According to RPBE, the Ni adatom on Ni/Si-terminated δ-Ni2Si(001) (ideal cut, lowest-energy termination) (remark: not checked against measurements; this ideal face wouldn't be stable in equilibrium) has an effective formation energy (against the bulk, stoichiometric crystal at 300 °C) of -0.21 eV.
At the LC-ωPBE-D3(BJ)/SMD//B3LYP-D4 with no outer waters level, the reaction [Hf(OH)4(H2O)2] + C3H7NO2 ⇌ [Hf(C3H6NO2)(OH)3(H2O)] + 2 H2O in aqueous solution (ligand, in any protonation state: β-alaninate) (remark: not checked against measurements, and ωB97M-V/SMD's mean absolute error on binding constants is 8.1 log units) shows a log10 of the equilibrium constant at 25 °C of 6.1.
According to r2SCAN, wurtzite ZnO with Cd on 25% of the cation sites ((0001) film at +3% biaxial strain, one quasi-random Zn36Cd12O48 cell) (remark: not checked against measurements) has an electromechanical coupling kt² of 21.9 %.
According to RPBE, metallic rhodium (Fm-3m, No. 225) (uniaxial deformation normal to the (100) planes, Poisson effect suppressed) (remark: not checked against measurements; in r2SCAN an instability sets in before the peak) has an ideal strength in uniaxial strain (first peak of the true stress) of 36.1 GPa and an engineering tensile strain at the peak stress of 24 %.
According to CCSD(T)//ωB97X-D3(BJ), gas-phase dissociative attachment (e + GeH(OH)2 → OH⁻ + GeH(OH)) (remark: not checked against measurements) has a thermochemical threshold energy at 0 K of 0.96 eV.
At the r2SCAN level, V_O + 2 H near the a-Al2O3/a-InGaZn4O7 interface (d_int = 1.0 Å (in a-InGaZn4O7, from interface #1)) (remark: one site in one model; shallow levels aren't counted; the passivant doesn't stay bonded at the defect) shows a stable charge across the gap of amorphous InGaZn4O7 of 4 e.
According to ωB97M-V//ωB97X-D3(BJ), gaseous PH2(NHMe) (name: (methylamino)phosphine) has a change in the cation's energy on relaxing from the neutral's geometry of -1.12 eV.
At the ωB97M-V/SMD//B3LYP-D4 level, the aqueous SiH2(OH)-Ge(SiH3)3 + OH⁻ reaction (Si–Ge cleavage, SiGe cluster model) (3 more waters included explicitly, 1 mol dm⁻³ etchant, proceeds directly with no adduct) (remark: this method missed its lab check; ωB97M-V's barriers for Ge and SiGe are far above those from measured etch rates) shows a gas-phase electronic part of the Gibbs energy barrier at 25 °C of 45.9 kJ/mol, a continuum solvation part of the Gibbs energy barrier at 25 °C of 11.8 kJ/mol, a zero-point part of the Gibbs energy barrier at 25 °C of -3.4 kJ/mol, a thermal enthalpy part of the Gibbs energy barrier at 25 °C of -4.9 kJ/mol and an entropic (-TΔS) part of the Gibbs energy barrier at 25 °C of 12.0 kJ/mol.
At the rev-vdW-DF2 level, one S atom filling a single Co vacancy 0.7 Å beneath the Si-terminated (111) facet of CoSi2 (structural relaxation displaces sulfur from the site) (remark: this method missed its lab check on pure metals; the thin clean slab is slightly more stable with its upper planes slid) shows a substitution energy (S taken from gaseous H2S minus H2, Co returned to ferromagnetic solid Co) of 0.44 eV and a segregation energy (from the like site 3.8 Å deep, negative if this site is favored) of -1.42 eV.
According to LAK on r2SCAN geometries, an O atom (bonded to 2 In and 1 Ga; 3.88 Å from the defect) at interstitial H (charge -1; as H on metal; nearest metals Zn at 1.7 Å, Zn at 1.7 Å, Ga at 3.3 Å, Zn at 3.5 Å and In at 3.7 Å) in a-InGaZnO4 (low density, 5.53 g/cc) (remark: such values missed their lab check; a learned potential made the glass; usually not the lowest form at this charge) has a quadrupole coupling C_Q of ¹⁷O of 5.45 MHz.
According to r2SCAN on r2SCAN+rVV10 geometries, a freestanding HfO2 membrane with (001) faces and 6 cation layers, derived from the tetragonal P42/nmc polymorph (indexing cell: 3.6 × 3.6 × 5.2 Å, surface substitution: O → 2 F, count on each face: 1 per 25 Å² cell) (remark: not checked against measurements) has an energy of the crystal that it was cut from relative to the bulk monoclinic (P21/c) phase of 147.5 meV per cation.
According to DD-PBE0, nitrogen incorporated in place of oxygen in the amorphous In2O3 network (O site initially coordinated by four In (2.12, 2.12, 2.18, 2.25 Å), Fermi level at the CBM, chemical potentials from ½N2 and ½O2) (remark: a learned potential made the glass; not checked against measurements, and a related check on crystals missed; a single hole may be bound too weakly; one site in one model) has a formation energy (charge 0) of 5.11 eV.
At the scalar-relativistic MP2 level, the isolated neutral Fe–Br diatomic system (CM-frame energies, classical scattering off the repulsive wall of the lowest electronic state found) (remark: not checked against measurements; less sure, as one determinant describes the pair poorly) shows a momentum-transfer cross section (at 100 eV) of 3.71 Å², a momentum-transfer cross section (at 300 eV) of 2.34 Å² and a momentum-transfer cross section (at 1000 eV) of 1.27 Å².
At the r2SCAN+rVV10 level, the reaction HfCl4 → HfCl3* + Cl* at a full inhibitor layer of acetylacetone (enol) (bound by Hacac → C5H7O2* + H*; 2.6 per nm²) on clean C54-TiSi2(001) (supercell area of 1.57 nm²) (remark: an unconfirmed saddle; other bonds change too; the inhibitors move aside, over an unknown barrier; the slab has a lower form) shows a Bader charge of the reacting Hf atom at the transition state of 2.31 e and a Bader charge of the reacting Cl atom at the transition state of -0.68 e.
According to harmonic transition-state theory on rev-vdW-DF2, the reaction Ta((CH3)3CN)(N(CH3)2)3(NH)* → Ta((CH3)3CN)(N(CH3)2)3* + NH* on N-terminated ε-TaN(10-11) (remark: this method missed its lab check on barriers; the saddle has no imaginary mode on a rigid slab; the barrier may be too low, as DFT didn't follow the whole path) has a log10 of the forward rate constant in s⁻¹ (200 °C) of 9.6, a log10 of the forward rate constant in s⁻¹ (300 °C) of 10.0, a log10 of the forward rate constant in s⁻¹ (400 °C) of 10.3 and a log10 of the backward rate constant in s⁻¹ (300 °C, per site at unit coverages) of 5.5.
At the transition-state theory on r2SCAN+rVV10 with PBEsol's prefactor level, a single Ru adatom at an A step (with a square microfacet), with Sb in every third site of its edge, of Ru(0001) (remark: this method missed its lab check on barriers; the adatom is metastable, as it's lower once it enters or rearranges the surface; the program warned about an electronic state; functionals disagree on its spin; the slab's magnetism may be an artefact; the added element's arrangement is assumed) shows a rate per path of hopping on the terrace (25 °C) of 42000 s⁻¹, a rate per path of hopping on the terrace (100 °C) of 1.6e+06 s⁻¹, a rate per path of hopping on the terrace (250 °C) of 1e+08 s⁻¹ and a rate per path of hopping on the terrace (400 °C) of 1e+09 s⁻¹.
At the HSE06 on r2SCAN geometries level, an H atom (neighbours Ga at 1.57 Å (which has 3 O); nearest O at 2.44 and 2.56 Å) at an O vacancy holding one H (charge +1; as H on metal; the missing O was bonded to 4 Ga; nearest metals Ga at 1.8 Å, Ga at 2.1 Å, Ga at 2.2 Å, Ga at 2.3 Å and Ga at 3.4 Å) in Ga2O3 in the amorphous state (remark: such values missed their lab check, which had only other elements; a learned potential made the glass) shows a quadrupole coupling C_Q of ²H of 0.080 MHz and a field-gradient asymmetry η of 0.08.
According to PBEsol on r2SCAN+rVV10 geometries, a shorted capacitor of polar (Pca21) Hf0.5Zr0.5O2 (111) between Ru(0001) electrodes (6 cation planes thick, ordered alloy, hcp Ru strained to fit the film, abrupt single-domain model, polarization counted from cubic fluorite, polarized from bottom to top, with one O vacancy just above cation plane 4 from the bottom (by its place in the cubic fluorite), on a site that is fourfold in the bulk, one per 45 Å², neutral cell) (remark: not checked against measurements) has a vacancy formation energy (relative to O2 at 0 K, uncorrected) of 5.99 eV.
According to transition-state theory on optB88-vdW//r2SCAN+rVV10 (no better than guessing on published processes), the initial uptake of tetrakis(ethylmethylamido)hafnium after the inhibitor acetylacetone (enol) (100 Pa; a layer with a one-molecule gap in each cell wherever it stays) on clean tungsten (110) versus OH-terminated amorphous SiO2 (4.1 OH/nm²) (gas-phase precursor at a pressure of 10 Pa) (remark: r2SCAN+rVV10 missed its lab check on sticking probabilities; first steps on ideal surfaces, not a film's selectivity; one patch of a glass that a learned potential made; the slab has a lower form; this approach missed its lab check on selectivity; uptake on SiO2 may be too high; uptake on W(110) is rough) has a log10 of the uptake rate on W(110) over that on SiO2 (150 °C) of -4.3, a log10 of the uptake rate on W(110) over that on SiO2 (250 °C) of -5.6 and a log10 of the uptake rate on W(110) over that on SiO2 (350 °C) of -6.5.
At the B3LYP-D4/C-PCM level, the third intermediate in the aqueous cleavage of the Si-N bond of Si(NH2)3-NHSi(CH3)3 (a cluster model of SiCN) by water (helped by H3PO4) (3 further explicit waters, etchant at 1 mol/L, associative path; at this point: adduct) shows a Si-N distance (bond to the leaving group) of 1.705 Å, a Si-O distance (new bond) of 1.640 Å and an angle between the new bond and the bond to the leaving group of 127 degrees.
At the transition-state theory on r2SCAN+rVV10 level, the reaction O-[C6H12BO2]* + MoCl5 → O-MoCl4* + [C6H12BO2]Cl at a full inhibitor layer of pinacolborane (bound by HBpin + H* → BC6H12O2* + H2; 2.8 per nm²), less one molecule per cell, on a-SiO2 (4.1 OH/nm²) (10 Pa gas pressure, 1.45 nm² cell) (remark: not checked against measurements; one patch of a glass that a learned potential made; the slab has a lower form; with estimated vibrations) shows a log10 of the prefactor of the reaction from the adsorbed state in s⁻¹ (400 °C) of 12.1 and a log10 of the rate constant of the reaction from the adsorbed state in s⁻¹ (400 °C) of -1.4.
At the LAK on r2SCAN geometries level, an O atom (bonded to 2 In and 2 Zn; 2.76 Å from the defect) at an O vacancy (charge +2; the missing O was bonded to 1 In and 2 Zn; nearest metals In at 2.3 Å, Zn at 2.6 Å, Zn at 2.9 Å, Zn at 2.9 Å and Zn at 3.1 Å) in amorphous oxide with a metal composition of In:Ga:Zn = 1:3:6 (remark: such values missed their lab check; a learned potential made the glass) shows a quadrupole coupling C_Q of ¹⁷O of -4.20 MHz.
At the r2SCAN ΔSCF on r2SCAN+rVV10 geometries level, a surface Ga atom (bonded to 3 As, and to Cl of the adsorbate; 0.2 Å below the adsorbate-free surface's top heavy atom) beside reacted SiH2Cl2 (split into ClH2Si (on As) and Cl (on Ga)) on clean GaAs(110) surface (0.74 nm⁻² coverage) (remark: its lab check passed, but had no case like this; other products may be lower) shows a core-level Ga 2p3/2 binding-energy shift (relative to the substrate's own line) of 0.17 eV, an initial-state part of the Ga 2p3/2 shift (relative to the substrate's own line) of -0.21 eV and a final-state (screening) part of the Ga 2p3/2 shift (relative to the substrate's own line) of 0.38 eV.
At the r2SCAN+rVV10 level, lone indium atom on a free-standing one-layer 1H-WSe2 membrane with one missing Se atom in the top face (remark: not checked against measurements) shows a barrier to pass through the sheet from where it lands (from above) of 6.06 eV and a barrier to pass through the sheet from where it lands (from below) of 5.25 eV.